| crystal | case | method | remark | Hill bulk modulus [GPa] | Hill shear modulus [GPa] |
|---|---|---|---|---|---|
| polar orthorhombic (Pca21) Hf0.75Zr0.25O2 with Mg on 6.25% of the cation sites and compensating vacancies on 3.12% of the O sites | stress-free, one quasi-random Hf23Zr7Mg2O62 cell | DFT (r2SCAN) | not checked against measurements | 208 | 101 |